Computed values

Crystal & Case & Functional & Remark & Result \\
\hline
AlMe2Cl adsorbed on amorphous SiO2 with 4.1 F per nm² & coverage 0.69 per nm², intact & r²SCAN+rVV10 & not checked against measurements; one small patch, and a learned potential made the glass; the surface is metastable, as it has a lower form; at best metastable, as a reacted form is lower in r2SCAN+rVV10 & adsorption energy relative to half a free dimethylaluminium chloride molecule, [AlMe2Cl]2 0.01 eV \\
clean GaP(001)-2×4 with mixed dimers & reaction GaCl(g) → GaCl* (adsorption of a growth species), 2.36 nm² supercell & rev-vdW-DF2//r²SCAN+rVV10 & not checked against measurements; a bond of the slab itself opens & adsorption energy (negative if bound) -0.92 eV \\
isolated H$_{2}$O molecule on unsupported graphene with a V$_{6}$ pore (one hexagon removed) terminated by 6 H atoms, one per edge atom & - & RPBE-D3(0) on r²SCAN+rVV10 geometries & r2SCAN+rVV10 missed its lab check on the few such cases measured & energy of physisorption (negative if energetically favourable) -0.290 eV \\
AlMe2Cl adsorbed on chlorinated monoclinic HfO2(-111), with 2.3 terminal Cl and 6.9 bridging Cl per nm² & intact molecule, surface coverage 0.76 nm^-2 & rev-vdW-DF2//r²SCAN+rVV10 & not checked against measurements & adsorption energy relative to half a free dimethylaluminium chloride molecule, [AlMe2Cl]2 -0.05 eV \\
AlMe2Cl adsorbed on GaN(10-10), with one OH on each top Ga and one H on each top N & intact molecule, surface coverage 1.01 nm^-2 & rev-vdW-DF2//r²SCAN+rVV10 & not checked against measurements & adsorption energy relative to half a free dimethylaluminium chloride molecule, [AlMe2Cl]2 -1.05 eV \\
AlCl3 on 1 ML CH3-capped Si(111) (one CH3 atop each top Si) & coverage 0.87 per nm², intact & rev-vdW-DF2//r²SCAN+rVV10 & not checked against measurements & ΔE$_{ads}$ relative to ½ Al$_{2}$Cl$_{6}$(g) 0.14 eV \\
AlMe2Cl adsorbed on amorphous Al2O3 with 7.2 OH per nm² & coverage 0.90 per nm², intact & ωB97M-V//r²SCAN+rVV10 & not checked against measurements; one small patch, and a learned potential made the glass; the surface is metastable, as it has a lower form; a bond of the surface opens & adsorption energy relative to half a free dimethylaluminium chloride molecule, [AlMe2Cl]2 -1.60 eV \\
AlCl3 adsorbed on NH2/NH3-terminated AlN(0001), 3 NH2 and 1 NH3 per 4 top Al atoms & coverage 1.00 per nm², intact & r²SCAN+rVV10 & not checked against measurements; the slab has an unscreened polarization field & ΔE$_{ads}$ relative to ½ Al$_{2}$Cl$_{6}$(g) -1.81 eV \\
one NO molecule on suspended single-layer h-BN with a tetravacancy (one N plus its three neighbors) whose 6 edge atoms are substituted with O & - & HSE06-D3(BJ) on r²SCAN+rVV10 geometries & r2SCAN+rVV10 missed its lab check on the few such cases measured & adsorption energy (in its physisorption well on the way in, negative if bound) -0.144 eV; adsorption energy (in its physisorption well on the way out, negative if bound) -0.070 eV \\
one N2 molecule on free-standing monolayer 1H-MoS2 with one Mo vacancy & - & RPBE-D3(0) on r²SCAN+rVV10 geometries & r2SCAN+rVV10 missed its lab check on the few such cases measured & energy of physisorption (negative if energetically favourable) -0.105 eV \\
clean Ge(001)-(2×1) surface & reaction As2(g) → As2* (adsorption of a growth species), 2.56 nm² surface cell & RPBE//r²SCAN+rVV10 & not checked against measurements & E$_{ad}$ (< 0 for a bound adsorbate) -1.79 eV \\
individual He atom on a defect-free, free-standing trigonal prismatic (1H) WSe$_{2}$ monolayer & - & rev-vdW-DF2 on r²SCAN+rVV10 geometries & r2SCAN+rVV10 missed its lab check on the few such cases measured & energy of physisorption (negative if energetically favourable) -0.028 eV; energy at the in-pore minimum relative to the free gas 4.80 eV \\